DFT results

HSE06 on r2SCAN geometries run on low-density amorphous InGaZnO4 (5.53 g/cm³), O atom (neighbours In at 2.03 Å (which has 5 O), In at 2.09 Å (6 O), In at 2.16 Å (4 O); 3.35 Å from the defect) at an O vacancy (charge 0; the missing O was bonded to 3 In and 1 Ga; nearest metals In at 1.7 Å, Ga at 1.8 Å, In at 2.4 Å, In at 2.6 Å and Zn at 3.3 Å) (remark: such values missed their lab check; a learned potential made the glass; the sign means little, as η is near 1) finished: C_Q(¹⁷O) = -5.28 MHz, EFG asymmetry parameter η = 1